First-principles data

formula	space group	system	theory	remark	result
Ge$_{8}$SiC	Imm2	As at the Si position, 1 in every 5 substituted	DFT-HSE06	-	density of states within about 0.4 eV of the Fermi level 0.099 states/eV per atom
RbH$_{3}$O$_{2}$	Cc	-	DFT-HSE06	-	lattice constant a 4.197 Å; lattice constant b 11.29 Å; lattice constant c 6.022 Å
(11-20)-oriented KInSbH surface	R3m	6.8 Å thin film	DFT-HSE06	-	calculated band gap 1.06 eV
Y$_{4}$AsSe$_{3}$	Cmmm	neutral Se self-interstitial, 32-atom supercell, elemental reference states	DFT-HSE06	doubtful: it includes the strain energy of another functional's geometry	defect formation energy 1.28 eV
CdHg$_{2}$S$_{3}$	I-4m2	-	MACE-MPA-0+D3(BJ) (machine-learned potential)	-	volume 25.8 Å³/atom
Ba2LaRuO6	R-3	Pb substituting for Ru, 1 in 4	DFT-r2SCAN	not the ground state	lattice constant a 6.133 Å; lattice constant c 14.79 Å; mean distance from the doped site to its 6 nearest neighbours 2.158 Å; change in volume per atom 2.370 %
KNaLi4Ag2I8	Cm	-	HISS	-	volume 37.6 Å³/atom
InGaAlSb$_{3}$	Pm	neutral vacant In site (site 2 of 2), 48-atom supercell, elemental reference states	DFT-r2SCAN	doubtful	defect formation energy 2.17 eV
Zr$_{4}$FeGa	P4/mcc	-	N12	-	density of states within about 0.4 eV of the Fermi level 1.226 states/eV per atom
Sc$_{5}$Au$_{4}$In	P4/mmm	-	DFT-PBEsol	-	volume 19.5 Å³/atom
MgRu$_{2}$Al$_{3}$	-	(110) thin film, ca. 9 Å thick, in the ordered crystal's own setting, outermost Al sites occupied by In	DFT-r2SCAN	-	calculated band gap 0.00 eV
Mg$_{2}$GaAl$_{3}$O$_{8}$	R3m	-	DFT-r2SCAN	-	lattice constant a 5.723 Å; lattice constant c 14.16 Å
y-YDS	-	Cd at the Y position, 1 in every 8 substituted	revPBE0	-	calculated widest gap near the Fermi level 5.899 eV; calculated gap between filled and empty levels 0.946 eV; net spin moment of the cell 1 μB; largest spin moment on one atom 0.423 μB
Pd$_{2}$AgSe$_{4}$	Fd-3m	neutral Ag on the Pd site, 56-atom simulation cell	DFT-r2SCAN	-	mean outward shift of the defect site's first shell of neighbours 0.141 Å; largest shift of a host atom 0.151 Å
Mg$_{3}$Pd$_{2}$AuGa$_{3}$	P-62m	neutral Au on the Ga site, 27-atom supercell, elemental reference states	DFT-r2SCAN	doubtful	defect formation energy 0.04 eV
CaLa$_{2}$Si$_{2}$	P4/mbm	Ge at the Si position, 1 in every 12 substituted	SG4	-	substitution energy -0.27 eV